Simulation summary

AlPt₂₇Pd₄ (Pm3̄m, No. 221) by DFT-HSE06 => density of states within about 0.4 eV of the Fermi level 1.033 states/eV per atom
Pt3NiAl4 (P4/mmm) by DFT-r2SCAN => density of states within about 0.4 eV of the Fermi level 0.357 states/eV per atom
IrPd7 (Fm-3m), Co substituting for Ir, 1 in 4 by r2SCAN+rVV10 (remark: doubtful) => density of states within about 0.4 eV of the Fermi level 1.304 states/eV per atom
Zr₄GaC₂ (Cmcm, No. 63), neutral missing Zr atom (4-fold site), 42 atoms per supercell by r2SCAN+SOC => density of states within about 0.4 eV of the Fermi level 0.484 states/eV per atom
Mg₄Pt₄Zn₃In (P4̄3m, No. 215) by DFT-r2SCAN (remark: doubtful) => density of states within about 0.4 eV of the Fermi level 0.361 states/eV per atom, energy of mixing from MgPtIn and MgPtZn in the F-43m structure 21.78 meV/atom
TiTaNi₂Si₂ (Amm2, No. 38), neutral missing Ti atom, 24 atoms per supercell by DFT-r2SCAN => density of states within about 0.4 eV of the Fermi level 0.642 states/eV per atom
HfGa₃ (Fmmm, No. 69) by AM05 => density of states within about 0.4 eV of the Fermi level 0.280 states/eV per atom
V₁₀Ge₇ (P3̄1m, No. 162) by optPBE-vdW => density of states within about 0.4 eV of the Fermi level 0.817 states/eV per atom
Ba4Ag3Ga (Pmm2), neutral Ba vacancy (next to 6 Ag and 1 Ga), 32-atom cell by DFT-PBEsol => density of states within about 0.4 eV of the Fermi level 0.781 states/eV per atom
Ta₂WMoSe₈ (P3m1, No. 156), Sb substitutional on Ta (site 2 of 2), substitution level 1/6 by HSE06+D3(BJ) => density of states within about 0.4 eV of the Fermi level 0.256 states/eV per atom
W₂TiMoTe₈ (P3m1, No. 156), neutral missing W atom (site 2 of 2), 36 atoms per supercell by r2SCAN-L => density of states within about 0.4 eV of the Fermi level 0.516 states/eV per atom
Ba₆PdN (R3̄, No. 148) by r2SCAN+SOC => density of states within about 0.4 eV of the Fermi level 0.933 states/eV per atom
Ti₂FeIr₂PdAl₂ (P4̄m2, No. 115), neutral Fe antisite on the Al site, 32 atoms per supercell by r2SCAN+rVV10 => density of states within about 0.4 eV of the Fermi level 0.468 states/eV per atom, spin polarisation near the Fermi level 12.45 %, net spin moment of the cell 7.793 μB, largest spin moment on one atom 3.315 μB
LiBa₃Ru₂O₉ (P3̄m1, No. 164), neutral Li interstitial, 30 atoms per supercell by r2SCAN+rVV10 => density of states within about 0.4 eV of the Fermi level 0.567 states/eV per atom
MgMn₂Pd₅ (I4/mmm, No. 139), neutral missing Mg atom, 32 atoms per supercell by DFT-HSE06 => density of states within about 0.4 eV of the Fermi level 0.194 states/eV per atom, net spin moment of the cell 0.000 μB, largest spin moment on one atom 4.431 μB
Zr₂RuZn₃ (R3̄m, No. 166), neutral Zr antisite on the Ru site, 24 atoms per supercell by DFT (LDA) => density of states within about 0.4 eV of the Fermi level 0.858 states/eV per atom
TiNi₃Si₈ (R3̄m, No. 166), Co substitutional on Ni (site 2 of 2), substitution level 1/12 by DFT-PBEsol => density of states within about 0.4 eV of the Fermi level 0.373 states/eV per atom
TiCo₂Al₂ (I4/mmm, No. 139), neutral H in an interstitial position, 25 atoms per supercell by DFT-r2SCAN => density of states within about 0.4 eV of the Fermi level 0.759 states/eV per atom, spin polarisation near the Fermi level -40.42 %, largest spin moment on one atom 1.726 μB
Sc₈InS₄ (I4/m, No. 87) by BLYP => density of states within about 0.4 eV of the Fermi level 0.732 states/eV per atom
Ti₂TaFe (P4/mmm, No. 123), neutral Ta antisite on the Fe site, 32 atoms per supercell by DFT-HSE06 => density of states within about 0.4 eV of the Fermi level 0.607 states/eV per atom
Hf₂TaS₄Se₂ (P3̄m1, No. 164), Te substitutional on S (site 1 of 2), 25% Te doping by DFT (LDA) => density of states within about 0.4 eV of the Fermi level 0.353 states/eV per atom
Fe4Al3B2 (P4/mmm), Zn substituting for Al (next to 2 Al, 4 B and 8 Fe), 1 in 12 by DFT-HSE06 => density of states within about 0.4 eV of the Fermi level 0.216 states/eV per atom
Ag₂CuAlSe₄ (I4̄, No. 82), neutral missing Ag atom (site 1 of 2), 32 atoms per supercell by DFT (LDA) => density of states within about 0.4 eV of the Fermi level 0.682 states/eV per atom
γ′-Ni₃Al (Pm3̄m, No. 221), Pb substitutional on Ni, 4.17% Pb doping by AM05 => density of states within about 0.4 eV of the Fermi level 0.963 states/eV per atom, net spin moment of the cell 0.013 μB, largest spin moment on one atom 0.001 μB